Simulation summary

We ran HSE06 on r²SCAN geometries on an In atom (neighbours O at 2.00, 2.11, 2.23 and 2.38 Å; H at 2.08 Å; nearest metal Zn at 2.88 Å; 2.03 Å from the defect) at an O vacancy holding one H (charge 0; as H on metal; the missing O was bonded to 3 In; nearest metals In at 2.0 Å, In at 2.0 Å, In at 2.3 Å, Zn at 2.8 Å and Zn at 3.0 Å) in amorphous In-Ga-Zn oxide (In:Ga:Zn = 4:2:3) (remark: a learned potential made the glass; it may ionize in a larger cell; this form is never the stable one in HSE06) and found that its N_s↑ − N_s↓ in the atom's PAW sphere is 0.014 electrons, its p-projected spin density integrated over the atomic PAW sphere is 0.025 electrons and its d-orbital spin population in the atom's PAW sphere is 0.015 electrons. When P on Si's site in ZrSiO4 in I41/amd (charge 0, spin 1/2, about Cs symmetry, nucleus: O with 1 Si at 1.61 Å and 2 Zr at 2.19 to 2.21 Å, 2.21 Å from the atom with the most spin, mean of 2 alike) is calculated with r²SCAN on HSE06 geometries (remark: this charge is never the stable one), the site spin magnetisation (Voronoi-cell integration) is 0.031 electrons. When zinc-blende-type ZnO alloyed with Mn at a cation fraction of 33.3% (stress-free, Zn32Mn16O48 SQS supercell, one configuration) is calculated with HSE06 on r²SCAN+rVV10 geometries (remark: not checked against measurements; an electronic state is unsure), the VBO vs. wurtzite phase, anion-site alignment is 0.01 eV and the CBM offset from the wurtzite phase with alignment at the anions is -0.12 eV. We ran RPBE on r²SCAN geometries on vacancy-mediated migration of beryllium in WC in P-6m2 (substitutional on the W site, paired with a W vacancy, chemical potentials limited by the elemental phases or spontaneous vacancy formation, competing compounds neglected) (remark: the same calculation in r2SCAN missed its lab check; may not be converged with the cell's size; diffusion in real samples may be far faster) and found that its activation energy of diffusion with equilibrium vacancies, W-rich is 8.34 eV and its activation energy of diffusion with equilibrium vacancies, C-rich is 7.94 eV. We ran PBEsol on rescaled r²SCAN geometries on an unsupported 2.12-nm-thick nanosheet with (001) faces, made of Os2Al3 in I4/mmm (15-atomic-layer slab, both surfaces Al-terminated, unrelaxed spacing of 1.26 Å to the subsurface Os layer, T = 300 K, transport along [010]) (remark: not checked against measurements) and found that its ballistic conductance per unit width G/W is 14.6 G₀/nm, its specific ballistic conductance G_b/A is 0.533 ×10¹⁵ S/m², its specific ballistic conductance (G/A) divided by its bulk value is 0.956 and its relative conductivity σ/σ_bulk (constant-τ approximation, same τ for both) is 1.04. When the (C_O + Y_Zr) complex in HfZrO4 in Pc (polar orthorhombic phase, Hf and Zr in alternate (001) planes, charge +2, spin 1/2, on the O site with 2 Hf and 2 Zr at a mean 2.19 Å, about C1 symmetry, nucleus: Hf with 6 O at 2.02 to 2.30 Å and 1 C at 2.26 Å, 2.26 Å from the atom with the most spin) is calculated with HSE06 hybrid DFT (remark: the isotropic part lacks core polarization), the ¹⁷⁷Hf isotropic hyperfine parameter a_iso is 44.0 MHz and the axial part (A∥ − A_iso)/2 of the ¹⁷⁷Hf hyperfine tensor is 10.9 MHz. We ran harmonic transition-state theory on rev-vdW-DF2 on the dissociation of adsorbed Si3H8 into adsorbed SiH3SiH2SiH2 and H on CO-precovered Co/Si-terminated CoSi(100) (3.4 CO/nm²) (surface cell area 1.17 nm²) (remark: this method missed its lab check on clean surfaces' barriers) and found that its log10 of the reactive sticking coefficient at 300 °C, neglecting site blocking by the layer is 0.0. We ran HSE06 hybrid DFT on the N-for-O substitution in amorphous Ga-Zn oxide with 2 Ga to every 1 Zn (mean of 6 replaced O sites, each bonded to 3 Ga) (remark: a learned potential made the glass; not checked against measurements, and a related check on crystals missed; a single hole may be bound too weakly) and found that its effective correlation energy U is -0.02 eV. When Mn on In's site in bixbyite In2O3 in Ia-3 (on the In site with 6 O neighbours at a mean 2.18 Å, net spin 3 μB at charge +1 and 4 μB at charge 0, in a metastable form at charge 0) is calculated with DD-r²SCAN + one-dimensional multiphonon theory with HSE06 coupling (remark: the host also self-traps holes; from an extrapolated curve; such values missed their lab check badly, and real capture can be far faster), the direct NMP hole capture cross section, 300 K, charge state 0 is 1.8e-18 cm². When an F atom (bonded to Si of the surface; F-surface Si 1.63 Å) of reacted F2 (split into 2 × F (on Si)) on Si0.5Ge0.5(100)-(2×1):Cl with one Cl per dimer atom (surface coverage 0.82 nm⁻²) is calculated with r²SCAN on r²SCAN+rVV10 geometries (remark: one random arrangement of the alloy; other products may be lower), the net Bader charge of the fluorine atom in the ground state is -0.89 e, the atoms-in-molecules (AIM) charge on F with the core vacancy present and its charge counted is -0.12 e and the screening electrons gained by the adsorbate with the core hole (Bader count, which overstates charge transfer) is 0.21. When cyclo[CH(SiH2)CHCHCHCH]* on Si-terminated HfSi(210) (b < c < a setting) is calculated with rev-vdW-DF2, the q_ads (Bader) is -1.43 e, the ΔΦ (after minus before adsorption) at one adsorbate per 1.07 nm² is -0.28 eV and the upper end of the adsorbate's harmonic vibrational spectrum is 3101 1/cm. When the reaction CH2CH2I* → C2H4* + I* on Ru(0001) is calculated with harmonic transition-state theory on optB88-vdW//rev-vdW-DF2 (remark: the same calculation in rev-vdW-DF2 missed its lab check on barriers; no saddle, as the path falls straight to the products; a reactant or product has no intact minimum), the log10 of the backward rate constant in site⁻¹ s⁻¹ at 300 °C and unit coverages is -5.7. When a Pb_Ga center in Ga7AlAs8 in F-43m (chemically ordered alloy, 4a site, 4 As neighbors, mean bond length 2.46 Å) is calculated with r2SCAN meta-GGA, the nearest-neighbor Pb-As distance (charge state 0) is 2.72 angstrom and the off-center displacement of Pb (charge state 0) is 0.02 angstrom. We ran r²SCAN+rVV10 on a gain peak (mostly the antisymmetric C-H stretch of CH3 bonded to N) in the infrared difference spectrum (after less before, reacting groups only, field normal to the surface, 20 cm-1 line width) of the step SiMe3(NMe2) → SiMe3* + NMe2* on pristine Si(100) in the p(2×2) asymmetric-dimer structure (cell area 1.2 nm²) (remark: the product may have lower forms) and found that its harmonic vibrational frequency is 2998 1/cm. When one Sr atom on free-standing monolayer 1T-SnS2 with two S vacancies, one in each face and as close as they can be is calculated with r²SCAN+rVV10 (remark: this method missed its lab check; a lower state that displaces an atom of the sheet isn't counted), the E_f at the lowest-energy site (μ_Sr = bulk Sr) is -2.80 eV and the energy at the most stable site relative to an adatom on the pristine sheet is -0.76 eV. We ran HSE06 hybrid DFT on an O vacancy plus 2 H near the a-HfO2/a-SiO2 heterointerface, model 2 (within non-crystalline HfO2, 1.0 Å from interface no. 1) (remark: one site in one model; this method missed its lab check) and found that its one third of the trace of the 177Hf hyperfine tensor A, atom with the most spin, charge state +1 is 47.2 MHz. We ran ωB97M-V//r²SCAN+rVV10 on the reaction O-H* + O-Ga(NMe2)2* → (O)2Ga(NMe2)* + HNMe2 (later ligand exchange; following O-H* + Ga(NMe2)3 → O-Ga(NMe2)2* + HNMe2; the grafted Ga is bonded to one O and one OH of the surface) on hydroxyl-covered β-Ga2O3(010) surface bearing 5.8 terminal and 5.8 bridging OH groups nm⁻² (1.37 nm² surface cell) (remark: not checked against measurements) and found that its reaction energy to the separated products at the best site found is 0.82 eV. We ran r2SCAN meta-GGA on Be in P63/mmc (shear plane (0001), shear direction [2-1-10], remaining stresses zero) and found that its shortest interatomic distance d(Be–Be) at the highest stress for pairs that were neighbours before straining is 2.13 angstrom and its longest Be–Be bond length at peak stress (bonds as defined in the unstrained crystal) is 2.43 angstrom. When an O atom (bonded to 2 Ga and 2 Zn; 3.05 Å from the defect) at an O vacancy (charge 0; the missing O was bonded to 2 Ga and 1 Zn; nearest metals Ga at 1.5 Å, Ga at 1.6 Å, Zn at 1.9 Å, Ga at 3.5 Å and Zn at 3.5 Å) in In-Ga-Zn oxide (amorphous, 1:3:2 metal atomic ratio) is calculated with r2SCAN meta-GGA (remark: not checked against measurements; a learned potential made the glass; with the core hole its sign may differ), the O 1s BE shift (initial state only) vs. mean O BE of the defect-free film is 0.25 eV and the change in the atom's initial-state O 1s binding energy on introducing the defect is -0.02 eV. When Hf(NH3)I4 adsorbed on the Hf/N-terminated HfN(100) surface is calculated with rev-vdW-DF2 (remark: this method missed its lab check), the formation energy relative to Hf(s), HI(g), NH3(g) and H2(g) is -10.77 eV. We ran LAK on r²SCAN geometries on an O atom (bonded to 4 Zn; 3.54 Å from the defect) (the lower in coupling of 2 such) at interstitial H (charge +1; as a hydroxyl; nearest metals Zn at 2.3 Å, Zn at 2.3 Å, Zn at 2.6 Å, Zn at 2.6 Å and Zn at 2.7 Å) in amorphous indium-zinc oxide (1:5 In:Zn) (remark: such values missed their lab check; a learned potential made the glass) and found that its ¹⁷O quadrupole coupling constant (C_Q) is 1.39 MHz. We ran LAK ΔSCF on r²SCAN geometries on an In atom (with a share of the trapped electrons; neighbours O at 2.11, 2.17 and 2.19 Å; nearest metal In at 2.80 Å; 3.25 Å from the defect) at interstitial H (charge -1; as a hydroxyl; nearest metals In at 2.6 Å, In at 2.6 Å, In at 3.0 Å, In at 3.0 Å and Ga at 3.2 Å) in amorphous indium-gallium oxide (3:1 In:Ga) (remark: not checked against measurements; a learned potential made the glass; it may ionize in a larger cell; metals trap two of the electrons, and in HSE06 such forms are almost never as stable as charge +1; includes a lasting rearrangement of the glass; without the cell's charged background, about 0.2 eV higher per unit of positive charge) and found that its In 3d binding energy relative to the average for indium in the defect-free film is -0.50 eV. When an ordered monolayer of the sulfonic acid C6H6O3S (R-SO3H → RSO3* + ½ H2, R = phenyl) on clean Ag(111) (3.97 × 10¹⁴ molecules/cm², 2 per cell) is calculated with optB88-vdW on rev-vdW-DF2 geometries (remark: not checked against measurements; noisy by about 0.05 eV), the WF of the uncoated surface is 4.81 eV. We ran HSE06 hybrid DFT on wurtzite GaN containing 4.17 at.% chromium relative to total cations (single-domain, fully relaxed Ga46Cr2N48 supercell, one special quasi-random structure) (remark: not checked against measurements) and found that its stiffness matrix element C11 is 319 GPa, its stiffness matrix element C12 is 177 GPa, its stiffness matrix element C13 is 101 GPa, its stiffness matrix element C33 is 385 GPa and its stiffness matrix element C44 is 92 GPa. When the (Hf_Al + Hf_Al) complex in wurtzite AlN (charge 0, spin 1, about Cs symmetry, nucleus: Al with 4 N at 1.88 to 1.89 Å, 3.27 Å from the atom with the most spin, mean of 2 alike) is calculated with PBEsol on HSE06 geometries (remark: the ground state is unsure), the ²⁷Al C_Q is 1.62 MHz and the site spin magnetisation (Voronoi-cell integration) is 0.009 electrons. We ran DD-r²SCAN + one-dimensional multiphonon theory with HSE06 coupling on Pd on Zr's site in monoclinic ZrO2 in P21/c (net spin 1 μB at charge +1 and 0 μB at charge 0) (remark: the same atoms are lower as another defect; the host also self-traps holes; such values missed their lab check badly, and real capture can be far faster) and found that its direct NMP hole capture cross section, 300 K, charge state 0 is 8.5e-15 cm². When the band of the rock of CH3 bonded to Si (the highest in wavenumber of 3 such; 2 modes per cell) at the reacting site after the step SiMe3(NMe2) → SiMe3* + NMe2* on MgO(100), clean surface (cell area 1.4 nm²) is calculated with r²SCAN+rVV10 (remark: such values missed their lab check in r2SCAN+rVV10; the product may have lower forms), the intensity-weighted mean harmonic frequency is 851 1/cm and the harmonic wavenumber after deuteration (H → D) is 756 1/cm. We ran G0W0@ωB97X-D3(BJ)//ωB97X-D3(BJ) on gaseous InCl(NMe2)2 (name: chlorobis(dimethylamido)indium) (remark: not checked against measurements) and found that its binding energy of occupied level 2 counted down from the HOMO, degenerate levels counted once is 8.8 eV, its binding energy of occupied level 3 counted down from the HOMO, degenerate levels counted once is 10.9 eV, its binding energy of occupied level 4 counted down from the HOMO, degenerate levels counted once is 11.3 eV, its binding energy of occupied level 5 counted down from the HOMO, degenerate levels counted once is 11.4 eV, its binding energy of occupied level 6 counted down from the HOMO, degenerate levels counted once is 11.5 eV and its binding energy of occupied level 7 counted down from the HOMO, degenerate levels counted once is 13.2 eV. When gaseous GeH2(AsH3) (name: (arsine)dihydridogermanium) is calculated with binary-encounter-Bethe (BEB) theory on G0W0 levels//ωB97X-D3(BJ) (remark: not checked against measurements), the E(σ_max) for electron-impact ionization is 53 eV. We ran r²SCAN with HSE06 band edges on a Li_i center in Al8SbAs7 in F-43m (ordered alloy, chemical potentials referenced to the elemental phases) (remark: a lower state may be missing; not checked against measurements) and found that its formation energy ΔE_f with the Fermi level at the center of the bandgap is -0.58 eV and its defect charge state q (E_F at midgap) is 1 e. When an O atom (of a hydroxyl; neighbours In at 2.09 Å (which has 6 O), In at 2.23 Å (5 O); H at 0.980 Å; 0.98 Å from the defect) at interstitial H (charge -1; as a hydroxyl; nearest metals Ga at 2.4 Å, In at 2.5 Å, In at 2.6 Å, Ga at 2.6 Å and Ga at 2.8 Å) in amorphous indium-gallium oxide (1:1 In:Ga) is calculated with LAK ΔSCF on r²SCAN geometries (remark: a learned potential made the glass; it may ionize in a larger cell; metals trap two of the electrons, and in HSE06 such forms are almost never as stable as charge +1; includes a lasting rearrangement of the glass; without the cell's charged background, about 0.2 eV higher per unit of positive charge), the O 1s binding energy relative to the average for oxygen in the defect-free film is 0.25 eV. We ran ωB97M-V/SMD//B3LYP-D4 on N(CH3)4⁺-assisted Si–Ge cleavage by aqueous OH⁻ in the Si(OH)3-GeH3 model of SiGe (3 more waters included explicitly, 1 mol dm⁻³ etchant with its components already associated, proceeds associatively) (remark: this method missed its lab check; the change with temperature is unreliable; ωB97M-V's barriers for Ge and SiGe are far above those from measured etch rates) and found that its Gibbs free energy barrier at 80 °C (largest rise from the reactants or any preceding minimum) is 58.1 kJ mol⁻¹ and its decadic logarithm of the Eyring–Polanyi rate per bond in s⁻¹ at 80 °C with the pre-formed etchant complex at 1 mol dm⁻³ is 4.3.